Relaxed structures from a DFT study of these cases:
- a Ga dangling bond (backed by three N) with added F near the interface of SiO2 on GaN(1-100)
- a Ga dangling bond (backed by three N) near the interface of SiO2 on GaN(1-100)

They can include metastable forms and reference structures, such as a clean host or a free molecule. Learned potentials proposed many of the starting structures, and made any amorphous part.

A periodic cell (FGa80H3N80O70Si35), relaxed in HSE06:
269
Lattice="12.7344 0 0 0 10.3688 0 -0.7418 0.9081 25.2844" pbc="T T T"
N 10.898 4.708 0.42
Ga 10.908 2.735 0.597
N 4.577 4.841 0.636
Ga 1.395 8.052 0.613
N 1.466 10.043 0.609
Ga 1.407 2.801 0.692
N 7.717 4.615 0.702
N 1.399 4.753 0.675
Ga 10.935 7.941 0.656
Ga 7.74 8.023 0.699
N 10.854 9.896 0.653
Ga 4.596 2.885 0.808
Ga 4.553 8.061 0.806
N 4.624 10.016 0.831
Ga 7.734 2.702 0.943
N 7.699 9.993 0.908
Ga 12.522 0.245 1.5
Ga 9.341 5.368 1.544
Ga 12.485 5.43 1.473
N 12.513 2.195 1.577
Ga 2.971 5.486 1.597
N 9.345 7.317 1.628
N 12.552 7.383 1.592
Ga 9.348 0.218 1.723
Ga 2.99 0.287 1.694
N 2.985 2.238 1.688
N 9.406 2.162 1.726
Ga 6.174 5.43 1.653
N 2.923 7.427 1.676
N 6.162 7.374 1.688
Ga 6.149 0.273 1.837
N 6.116 2.211 1.836
Ga 12.512 2.829 3.416
N 2.973 4.816 3.437
N 9.35 4.781 3.418
N 12.507 4.792 3.351
Ga 12.533 8.013 3.425
N 12.529 9.978 3.376
Ga 9.373 2.828 3.52
Ga 2.969 2.86 3.505
N 6.155 4.807 3.495
Ga 2.944 8.03 3.503
Ga 6.16 8.004 3.524
Ga 9.352 7.976 3.465
N 9.352 9.934 3.524
N 2.968 9.988 3.501
Ga 6.151 2.858 3.608
N 6.15 9.954 3.61
Ga 1.353 5.434 4.34
Ga 10.947 5.425 4.345
Ga 10.963 0.229 4.376
Ga 1.354 0.255 4.369
N 1.358 2.212 4.38
N 7.777 2.192 4.447
N 10.963 2.186 4.409
Ga 4.549 5.448 4.401
Ga 7.771 5.427 4.389
N 1.357 7.386 4.413
N 4.542 7.393 4.425
N 7.765 7.371 4.419
N 10.959 7.374 4.386
Ga 7.771 0.232 4.451
Ga 4.542 0.253 4.457
N 4.539 2.208 4.459
Ga 1.363 2.841 6.217
Ga 10.941 2.835 6.234
N 1.365 4.797 6.191
N 4.56 4.801 6.239
N 7.763 4.79 6.231
N 10.938 4.791 6.198
Ga 1.371 8.023 6.248
Ga 10.956 8.013 6.229
N 1.368 9.979 6.21
N 10.948 9.967 6.216
Ga 4.553 2.847 6.273
Ga 7.768 2.836 6.27
Ga 4.547 8.022 6.265
Ga 7.76 8.014 6.255
N 4.546 9.973 6.273
N 7.759 9.966 6.274
N 2.95 2.201 7.146
Ga 2.951 5.438 7.136
Ga 6.166 5.431 7.149
Ga 12.519 5.431 7.144
Ga -0.211 10.611 7.144
N 6.163 2.2 7.164
N 9.358 2.197 7.179
N 12.52 2.198 7.152
Ga 9.358 5.425 7.15
N -0.199 7.383 7.198
N 2.952 7.391 7.199
N 6.149 7.382 7.163
N 9.367 7.377 7.151
Ga 2.948 10.615 7.156
Ga 6.152 10.611 7.158
Ga 9.363 10.609 7.152
Ga -0.225 2.843 8.977
Ga 2.959 2.842 8.967
Ga 6.166 2.845 8.991
Ga 9.345 2.839 9.018
N -0.219 4.799 8.988
N 2.955 4.8 8.969
N 6.171 4.798 8.989
N 9.355 4.788 8.992
Ga 6.145 8.016 9.001
Ga 9.374 8.019 8.98
N -0.217 9.967 8.971
N 2.954 9.976 8.987
N 6.146 9.968 8.981
N 9.352 9.976 8.982
Ga -0.181 8.018 9.051
Ga 2.953 8.028 9.054
N 7.768 7.361 9.849
N 1.367 2.186 9.86
N 4.564 2.189 9.868
N 7.742 2.215 9.947
N 10.935 2.206 9.937
Ga 4.559 5.445 9.87
Ga 7.771 5.408 9.932
Ga 10.929 5.418 9.947
Ga 1.371 5.461 9.906
N 10.954 7.372 9.946
Ga 1.358 10.587 9.902
Ga 4.556 10.597 9.892
Ga 7.741 10.628 9.868
Ga 10.942 10.614 9.902
N 4.549 7.396 9.973
N 1.4 7.404 10.075
Ga 1.367 2.887 11.638
Ga 7.781 8.036 11.632
Ga 4.561 2.858 11.666
N 1.365 4.843 11.718
N 4.563 4.808 11.673
N 1.357 9.932 11.719
N 4.531 9.958 11.727
N 7.723 9.981 11.664
N 10.947 9.962 11.711
Ga 7.718 2.834 11.81
Ga 10.942 2.852 11.776
N 7.79 4.775 11.79
N 10.907 4.8 11.797
Ga 4.575 8.014 11.842
Ga 10.961 8.015 11.768
Ga 1.414 8.016 12.019
N 2.948 2.235 12.519
Ga 2.938 10.661 12.55
N 9.34 2.146 12.637
N -0.161 2.158 12.618
Ga 6.151 5.375 12.648
N 6.259 7.331 12.581
N 9.324 7.421 12.636
Ga 9.329 10.58 12.589
N 6.093 2.134 12.717
Ga -0.216 5.383 12.742
Ga 2.989 5.422 12.657
Ga 6.144 10.543 12.664
Ga -0.206 10.555 12.697
Ga 9.343 5.44 12.81
N -0.242 7.335 12.903
N 3.106 7.379 13.098
H 9.368 2.419 13.619
O 2.918 4.448 14.148
Si 0.033 2.786 14.248
Si 2.896 2.863 14.174
O -0.202 4.364 14.243
O 6.001 4.392 14.167
Si 6.375 7.946 14.232
Si 9.214 8.17 14.245
O 6.098 9.515 14.168
O 9.156 9.762 14.178
F 2.546 10.24 14.205
Si 5.76 2.828 14.326
O -0.327 9.629 14.257
Si 12.128 8.083 14.511
O 9.445 5.033 14.588
O 4.276 2.338 14.807
O 1.499 2.357 14.797
O 5.221 7.02 14.882
Si 3.661 7.492 14.893
O 7.827 7.585 14.872
O 10.591 7.724 14.933
O 11.647 1.955 15.057
O 6.668 2.15 15.44
O 3.842 8.879 15.732
O 2.853 6.474 15.845
O 0.158 7.412 15.754
Si 9.345 4.723 16.163
O 7.887 4.143 16.513
Si 11.362 2.317 16.601
O 10.371 3.558 16.603
Si 7.264 2.708 16.829
O 8.248 1.495 17.154
O 0.023 2.747 17.272
O 9.593 5.887 17.254
Si 3.941 9.145 17.326
O 10.775 1.05 17.406
Si 0.1 7.597 17.374
Si 2.786 6.421 17.477
O 0.417 9.164 17.598
O 2.827 10.273 17.656
O 1.242 6.587 17.922
O 3.631 7.696 18.001
O 6.292 2.955 18.076
O 3.415 5.092 18.14
O 5.314 9.61 18.064
Si 9.367 1.095 18.202
O 11.479 7.295 18.176
Si 1.468 9.991 18.485
Si 10.114 6.557 18.622
Si 0.442 2.513 18.811
O 9.034 10.047 18.817
O 0.839 0.977 19.045
O 1.651 3.474 19.126
O 8.945 7.537 19.141
O 9.43 2.252 19.332
Si 3.108 4.039 19.34
O 4.158 2.827 19.399
Si 5.74 2.574 19.534
O 1.858 9.032 19.7
Si 5.647 9.862 19.652
O 11.968 2.936 19.772
O 6.048 1.038 19.871
O 10.434 5.625 19.933
Si 8.568 8.921 19.857
O 6.961 9.007 20.098
Si 10.608 2.406 20.433
O 4.329 9.582 20.571
O 6.396 3.442 20.74
O 3.133 4.707 20.8
O 3.324 7.258 20.941
Si 2.929 8.799 20.862
O 10.897 0.927 20.976
O 8.172 5.344 21.161
O 5.486 5.839 21.233
O 9.445 9.107 21.22
Si 9.772 5.097 21.323
O 10.103 3.518 21.482
Si 6.699 4.805 21.545
Si 3.889 5.903 21.534
O 12.07 9.001 21.786
Si 10.726 9.924 21.804
O 2.069 9.17 22.166
O 10.35 5.775 22.712
Si 0.589 9.302 22.803
O 3.494 5.793 23.113
O 0.316 10.886 23.13
O 6.712 4.69 23.168
O 10.53 10.428 23.32
O 8.215 11.049 23.836
O 2.631 0.905 23.857
O 5.43 11.08 23.896
O 8.276 6.614 23.959
Si 9.881 6.471 24.107
O 5.634 6.823 24.142
O 0.554 8.441 24.163
Si 9.748 1.04 24.294
Si 1.099 1.299 24.271
Si 6.905 5.861 24.256
O 10.093 2.601 24.374
O 0.79 2.86 24.376
Si 4.044 6.623 24.373
O 10.446 7.926 24.381
Si 6.863 1.175 24.55
Si 4.034 1.309 24.509
O 3.481 8.099 24.529
H 7.04 8.739 24.468
O 4.081 2.901 24.554
O 6.953 2.747 24.665
H 0.689 5.997 24.995

A periodic cell (FGa80H4N80O70Si35, charge -1), relaxed in r2SCAN:
270
Lattice="12.7344 0 0 0 10.3688 0 -0.7418 0.9081 25.2844" pbc="T T T"
N 10.895 4.712 0.395
Ga 10.909 2.737 0.587
N 1.406 4.752 0.647
N 4.577 4.848 0.617
Ga 10.934 7.943 0.646
Ga 1.396 8.049 0.604
N 10.854 9.898 0.639
N 1.469 10.039 0.588
Ga 1.408 2.799 0.676
N 7.708 4.616 0.678
Ga 7.739 8.023 0.686
Ga 4.597 2.888 0.789
Ga 4.553 8.067 0.805
N 4.627 10.021 0.815
Ga 7.736 2.704 0.938
N 7.701 9.993 0.892
Ga 12.525 0.245 1.495
Ga 9.334 5.368 1.531
Ga 12.493 5.428 1.453
N 12.516 2.194 1.558
Ga 2.97 5.482 1.593
N 9.341 7.318 1.61
N 12.552 7.382 1.572
Ga 9.349 0.22 1.723
Ga 2.99 0.286 1.688
N 2.988 2.237 1.665
N 9.409 2.163 1.712
Ga 6.172 5.43 1.653
N 2.924 7.425 1.666
N 6.162 7.374 1.677
Ga 6.151 0.271 1.833
N 6.112 2.211 1.816
N 12.515 4.787 3.313
Ga 12.51 2.824 3.411
N 2.975 4.809 3.424
N 9.342 4.775 3.385
Ga 12.537 8.015 3.415
N 12.534 9.976 3.363
Ga 9.378 2.823 3.52
Ga 2.972 2.854 3.492
N 6.152 4.801 3.485
Ga 2.942 8.022 3.503
Ga 6.161 7.997 3.524
Ga 9.347 7.979 3.457
N 9.348 9.934 3.516
N 2.971 9.979 3.487
Ga 6.147 2.852 3.597
N 6.148 9.946 3.599
Ga 1.348 5.418 4.338
Ga 10.948 5.445 4.292
Ga 1.357 0.247 4.37
Ga 10.965 0.22 4.386
N 1.368 2.202 4.353
N 4.538 2.199 4.447
N 7.767 2.183 4.421
N 10.966 2.174 4.395
Ga 4.548 5.439 4.402
Ga 7.776 5.412 4.391
N 1.356 7.37 4.402
N 4.541 7.385 4.42
N 7.765 7.357 4.41
N 10.958 7.392 4.354
Ga 4.541 0.243 4.457
Ga 7.769 0.225 4.454
N 10.94 4.839 6.086
Ga 1.375 2.813 6.206
N 1.368 4.777 6.185
N 4.559 4.792 6.235
N 7.761 4.771 6.227
Ga 1.373 7.998 6.248
Ga 10.956 7.985 6.225
N 1.387 9.943 6.197
N 10.952 9.936 6.215
Ga 4.553 2.839 6.271
Ga 7.754 2.809 6.26
Ga 10.944 2.82 6.256
Ga 4.546 8.009 6.27
Ga 7.756 7.989 6.258
N 7.741 9.93 6.262
N 4.546 9.959 6.269
N -0.145 2.114 7.114
N 9.287 2.111 7.14
N 2.964 2.189 7.144
Ga 2.947 5.42 7.144
Ga -0.193 10.569 7.15
N 6.148 2.19 7.162
Ga 6.169 5.415 7.157
Ga 9.371 5.399 7.161
Ga 12.507 5.406 7.155
N -0.196 7.369 7.2
N 2.955 7.374 7.207
N 6.145 7.367 7.172
N 9.363 7.362 7.154
Ga 2.947 10.605 7.159
Ga 6.151 10.603 7.16
Ga 9.351 10.567 7.151
F 10.935 3.613 8.061
Ga -0.238 2.835 8.97
Ga 2.955 2.834 8.969
Ga 6.17 2.837 8.995
Ga 9.363 2.837 9.008
N 2.971 4.792 8.98
N 6.153 4.79 8.999
N -0.123 4.858 9.049
Ga 6.137 8.024 9.008
Ga 9.365 7.993 8.993
N -0.203 9.94 8.994
N 9.351 9.946 8.994
N 2.957 9.973 8.991
N 6.142 9.971 8.985
N 9.259 4.845 9.057
Ga -0.177 7.994 9.062
Ga 2.96 8.032 9.062
N 1.374 2.171 9.87
N 4.564 2.187 9.871
Ga 4.558 5.44 9.883
Ga 10.931 5.394 9.94
Ga 1.415 5.481 9.945
N 7.742 7.383 9.879
Ga 1.371 10.579 9.935
Ga 4.55 10.6 9.909
Ga 7.746 10.623 9.874
Ga 10.945 10.583 9.925
N 10.93 2.136 10.02
N 7.736 2.206 9.959
Ga 7.723 5.434 9.968
N 4.55 7.392 9.99
N 10.952 7.358 9.96
N 1.423 7.422 10.105
Ga 1.375 2.869 11.639
Ga 4.549 2.851 11.665
N 4.56 4.809 11.695
Ga 7.768 8.044 11.658
N 4.53 9.962 11.733
N 7.721 9.986 11.685
Ga 7.715 2.833 11.81
Ga 10.937 2.828 11.803
N 1.378 4.833 11.752
N 7.768 4.776 11.826
N 10.908 4.783 11.816
Ga 10.955 7.989 11.778
N 1.385 9.939 11.771
N 10.947 9.929 11.751
Ga 4.574 8.027 11.851
Ga 1.412 8.021 12.024
N 2.951 2.233 12.536
N -0.153 2.143 12.639
N 6.246 7.338 12.631
Ga 9.327 10.583 12.604
N 6.085 2.145 12.727
N 9.324 2.146 12.677
Ga 2.988 5.411 12.684
Ga 6.141 5.379 12.678
N 9.315 7.414 12.662
Ga -0.205 10.543 12.703
Ga 2.959 10.621 12.722
Ga 6.133 10.552 12.669
Ga -0.214 5.358 12.756
Ga 9.341 5.43 12.806
N -0.24 7.315 12.92
N 3.105 7.372 13.131
H 9.332 2.419 13.662
Si 2.903 2.86 14.18
O 2.909 4.448 14.191
O 5.975 4.411 14.212
O 6.094 9.548 14.203
O 9.163 9.771 14.205
H 2.888 10.286 14.199
Si 0.047 2.759 14.259
Si 5.756 2.834 14.329
O -0.185 4.341 14.276
Si 6.374 7.975 14.27
Si 9.219 8.175 14.263
O -0.218 9.61 14.287
Si 12.152 8.069 14.517
O 9.451 5.03 14.595
O 1.517 2.304 14.812
O 4.28 2.338 14.84
Si 3.634 7.487 14.898
O 7.829 7.604 14.91
O 5.214 7.093 14.979
O 10.607 7.748 14.954
O 11.66 1.921 15.073
O 6.695 2.15 15.42
O 3.677 8.926 15.698
O 0.165 7.377 15.768
O 2.853 6.459 15.869
Si 9.355 4.716 16.164
O 7.897 4.144 16.542
Si 11.369 2.304 16.607
O 10.373 3.542 16.613
Si 7.273 2.699 16.816
O 8.254 1.48 17.144
O 9.621 5.889 17.245
O 0.032 2.746 17.277
Si 3.899 9.179 17.297
O 10.788 1.046 17.438
Si 0.1 7.602 17.381
Si 2.787 6.432 17.497
O 0.406 9.182 17.569
O 2.805 10.316 17.676
O 1.246 6.607 17.958
O 3.632 7.728 17.988
O 5.295 9.643 18.007
O 6.278 2.928 18.052
Si 9.363 1.087 18.206
O 3.419 5.112 18.183
O 11.482 7.315 18.202
Si 1.436 10.006 18.486
Si 10.122 6.552 18.623
Si 0.424 2.523 18.825
O 9.032 10.034 18.817
O 0.807 0.982 19.076
O 1.633 3.486 19.146
O 8.938 7.519 19.144
O 9.396 2.251 19.335
O 4.137 2.795 19.37
Si 3.104 4.026 19.353
Si 5.725 2.559 19.512
Si 5.629 9.852 19.607
O 1.817 9.019 19.682
O 11.937 2.949 19.77
O 6.039 1.024 19.863
O 10.438 5.604 19.926
Si 8.555 8.906 19.851
O 6.939 8.986 20.055
Si 10.582 2.4 20.433
O 4.308 9.551 20.518
O 6.37 3.446 20.712
O 3.157 4.654 20.831
Si 2.907 8.768 20.826
O 3.283 7.217 20.872
O 10.883 0.911 20.951
O 8.161 5.342 21.142
O 5.48 5.857 21.212
O 9.422 9.096 21.224
Si 9.762 5.09 21.318
O 10.077 3.506 21.489
Si 6.683 4.807 21.525
Si 3.881 5.897 21.523
O 12.062 8.989 21.77
Si 10.715 9.912 21.797
O 2.068 9.135 22.147
O 10.354 5.782 22.691
Si 0.586 9.29 22.788
O 6.686 4.68 23.146
O 3.475 5.822 23.098
O 0.327 10.88 23.099
O 10.54 10.434 23.308
O 2.638 0.898 23.83
O 8.219 11.053 23.813
O 8.267 6.598 23.916
O 5.436 11.087 23.874
Si 9.873 6.475 24.091
O 5.63 6.827 24.105
O 0.547 8.431 24.15
Si 6.894 5.854 24.236
Si 9.751 1.044 24.285
Si 1.103 1.294 24.253
O 10.097 2.609 24.352
O 0.794 2.858 24.351
Si 4.041 6.641 24.363
O 10.424 7.941 24.351
Si 6.868 1.181 24.538
Si 4.037 1.312 24.492
O 4.08 2.908 24.525
O 3.485 8.124 24.51
H 7.039 8.735 24.461
O 6.963 2.755 24.652
H 0.705 5.998 24.966

A periodic cell (FGa80H4N80O70Si35, charge -1), relaxed in r2SCAN:
270
Lattice="12.7344 0 0 0 10.3688 0 -0.7418 0.9081 25.2844" pbc="T T T"
N 10.895 4.712 0.401
Ga 10.908 2.738 0.59
N 4.576 4.854 0.617
Ga 10.933 7.942 0.648
Ga 1.393 8.053 0.606
N 10.853 9.898 0.639
N 1.468 10.043 0.588
Ga 1.407 2.804 0.679
N 7.71 4.62 0.682
N 1.402 4.757 0.652
Ga 7.743 8.026 0.684
Ga 4.596 2.896 0.798
Ga 4.552 8.073 0.788
N 4.625 10.028 0.812
Ga 7.736 2.71 0.942
N 7.7 9.996 0.891
Ga 12.523 0.244 1.496
Ga 9.336 5.372 1.538
Ga 12.489 5.431 1.462
N 12.516 2.194 1.562
Ga 6.171 5.437 1.65
Ga 2.969 5.489 1.591
N 9.342 7.32 1.615
N 12.55 7.383 1.577
Ga 9.349 0.217 1.724
Ga 2.99 0.295 1.686
N 2.985 2.245 1.674
N 9.408 2.162 1.715
N 2.927 7.432 1.655
N 6.158 7.381 1.662
Ga 6.149 0.279 1.83
N 6.114 2.218 1.825
N 12.515 4.789 3.323
Ga 12.51 2.828 3.411
N 2.975 4.82 3.424
N 9.34 4.778 3.394
Ga 12.533 8.005 3.426
N 12.534 9.97 3.364
Ga 9.378 2.828 3.518
Ga 2.968 2.866 3.501
N 6.151 4.811 3.483
Ga 2.948 8.034 3.487
Ga 6.154 8.009 3.504
Ga 9.351 7.969 3.468
N 9.348 9.928 3.517
N 2.971 9.992 3.486
Ga 6.151 2.864 3.605
N 6.146 9.959 3.596
Ga 1.352 5.434 4.343
Ga 10.948 5.406 4.33
Ga 7.768 0.244 4.445
Ga 10.965 0.212 4.378
Ga 1.357 0.264 4.363
N 1.359 2.217 4.369
N 7.776 2.199 4.437
N 10.965 2.159 4.388
Ga 7.77 5.428 4.393
Ga 4.548 5.452 4.4
N 1.372 7.386 4.388
N 4.542 7.398 4.412
N 7.746 7.372 4.392
N 10.959 7.363 4.379
Ga 4.541 0.257 4.456
N 4.538 2.211 4.453
N 10.938 4.725 6.12
Ga 1.356 2.839 6.222
Ga 10.942 2.807 6.225
N 1.37 4.79 6.184
N 4.559 4.802 6.232
N 7.755 4.783 6.223
Ga 1.415 8.049 6.223
Ga 7.712 8.045 6.227
Ga 10.954 7.993 6.248
N 1.389 10.001 6.195
N 10.952 9.957 6.216
Ga 7.774 2.834 6.275
Ga 4.553 2.853 6.275
Ga 4.547 8.022 6.265
N 4.546 9.975 6.268
N 7.737 9.992 6.26
N 2.953 2.203 7.147
Ga 2.947 5.433 7.139
N 9.268 7.44 7.095
N 6.159 2.204 7.165
N 9.355 2.17 7.18
N 12.523 2.17 7.154
Ga 6.169 5.428 7.152
Ga 9.37 5.426 7.165
Ga 12.502 5.43 7.165
N -0.105 7.442 7.152
N 2.971 7.385 7.197
N 6.133 7.378 7.163
Ga -0.202 10.586 7.156
Ga 2.952 10.621 7.164
Ga 6.145 10.619 7.165
Ga 9.359 10.585 7.156
F 10.928 6.183 8.091
Ga -0.21 2.799 8.992
Ga 2.959 2.833 8.973
Ga 6.165 2.836 8.998
Ga 9.329 2.797 9.031
N -0.144 4.713 9.037
N 9.278 4.705 9.041
N 2.969 4.79 8.974
N 6.155 4.788 8.994
Ga 6.149 8.004 9.005
Ga 9.382 7.994 8.978
N -0.204 9.957 8.997
N 2.958 9.959 8.989
N 6.142 9.955 8.983
N 9.351 9.961 8.995
Ga -0.191 7.999 9.053
Ga 2.955 8.013 9.056
N 1.387 2.145 9.877
N 4.564 2.175 9.87
N 10.933 2.173 9.949
Ga 1.385 5.433 9.926
Ga 4.558 5.436 9.881
Ga 10.93 5.406 9.925
N 7.765 7.344 9.87
Ga 1.38 10.56 9.942
Ga 4.549 10.584 9.908
Ga 7.735 10.601 9.882
Ga 10.944 10.586 9.925
N 7.721 2.178 9.967
Ga 7.753 5.383 9.95
N 4.552 7.385 9.988
N 1.407 7.386 10.088
N 10.958 7.416 10.058
Ga 1.379 2.865 11.641
Ga 4.549 2.839 11.665
N 1.371 4.827 11.748
N 4.56 4.797 11.69
Ga 7.78 8.019 11.653
N 4.529 9.95 11.733
N 7.722 9.965 11.689
Ga 7.709 2.828 11.815
Ga 10.938 2.844 11.773
N 7.774 4.769 11.824
N 10.906 4.788 11.816
Ga 4.576 8.015 11.85
Ga 10.955 8.03 11.829
N 1.382 9.921 11.774
N 10.944 9.976 11.765
Ga 1.403 8 12.015
N 2.952 2.22 12.533
N -0.16 2.15 12.623
N 6.25 7.328 12.63
Ga 9.317 10.589 12.616
N 6.084 2.132 12.729
N 9.331 2.152 12.654
Ga 2.986 5.404 12.675
Ga 6.142 5.37 12.671
N 9.313 7.419 12.689
Ga 6.132 10.537 12.668
Ga -0.2 10.55 12.712
Ga 2.958 10.606 12.723
Ga -0.221 5.366 12.756
Ga 9.346 5.435 12.81
N -0.238 7.32 12.944
N 3.104 7.362 13.125
H 9.357 2.443 13.633
Si 0.039 2.766 14.248
Si 2.899 2.853 14.175
O 2.906 4.441 14.183
O 5.975 4.401 14.205
O 6.085 9.537 14.203
O 9.152 9.778 14.217
H 2.884 10.279 14.201
Si 5.752 2.826 14.329
O -0.185 4.347 14.275
Si 6.37 7.965 14.272
Si 9.211 8.182 14.284
O -0.222 9.62 14.297
Si 12.153 8.078 14.535
O 9.459 5.028 14.599
O 1.507 2.299 14.797
O 4.274 2.333 14.839
Si 3.63 7.478 14.893
O 7.822 7.606 14.929
O 5.209 7.08 14.974
O 10.605 7.765 14.974
O 11.648 1.93 15.062
O 6.687 2.144 15.425
O 3.676 8.918 15.693
O 0.166 7.383 15.784
O 2.845 6.454 15.866
Si 9.359 4.714 16.167
O 7.902 4.137 16.537
Si 11.371 2.302 16.602
O 10.383 3.546 16.624
Si 7.27 2.697 16.818
O 8.248 1.475 17.147
O 0.04 2.727 17.268
O 9.618 5.888 17.25
Si 3.898 9.174 17.291
O 10.785 1.043 17.428
Si 0.098 7.604 17.395
Si 2.786 6.43 17.495
O 0.395 9.186 17.585
O 2.801 10.31 17.667
O 1.247 6.609 17.967
O 3.635 7.723 17.984
O 5.292 9.643 18.003
O 6.277 2.937 18.054
Si 9.363 1.082 18.202
O 3.421 5.11 18.177
O 11.481 7.311 18.213
Si 1.439 10.007 18.49
Si 10.119 6.547 18.63
Si 0.427 2.521 18.819
O 9.039 10.025 18.811
O 0.821 0.986 19.085
O 1.628 3.496 19.141
O 8.935 7.512 19.152
O 9.395 2.242 19.335
Si 3.102 4.027 19.349
O 4.133 2.793 19.366
Si 5.722 2.561 19.511
Si 5.629 9.854 19.603
O 1.825 9.017 19.682
O 11.934 2.948 19.757
O 6.039 1.026 19.857
O 10.437 5.599 19.931
Si 8.556 8.905 19.85
O 6.94 8.989 20.052
Si 10.584 2.396 20.429
O 4.311 9.553 20.52
O 6.364 3.445 20.716
O 3.159 4.656 20.826
Si 2.91 8.771 20.83
O 10.891 0.909 20.948
O 3.287 7.22 20.881
O 8.163 5.334 21.148
O 5.484 5.859 21.211
O 9.422 9.098 21.224
Si 9.764 5.084 21.323
O 10.082 3.499 21.49
Si 6.682 4.805 21.529
Si 3.884 5.896 21.522
O 12.062 8.99 21.772
Si 10.716 9.913 21.796
O 2.068 9.143 22.147
O 10.355 5.774 22.697
Si 0.586 9.294 22.789
O 6.681 4.682 23.15
O 3.481 5.814 23.098
O 0.325 10.884 23.102
O 10.538 10.436 23.307
O 2.637 0.909 23.829
O 8.218 11.06 23.812
O 8.269 6.597 23.916
O 5.435 11.095 23.873
Si 9.875 6.473 24.095
O 5.633 6.832 24.109
Si 6.895 5.856 24.239
O 0.546 8.435 24.151
Si 9.751 1.046 24.285
Si 1.102 1.3 24.254
O 10.099 2.611 24.354
O 0.792 2.864 24.354
Si 4.042 6.641 24.36
O 10.426 7.94 24.354
Si 6.868 1.187 24.538
Si 4.036 1.321 24.492
O 4.08 2.917 24.533
O 3.484 8.124 24.497
H 7.056 8.739 24.459
O 6.963 2.76 24.656
H 0.696 6.005 24.971
